Simulation summary

1. NbRhCuIn (F-43m), (110) surface, 6.7 Å film: r2SCAN meta-GGA surface energy 1.8 J/m²
2. YPt4Ge (Pmma), (001) surface, 20.5 Å film: r²SCAN+SOC work function 3.8 eV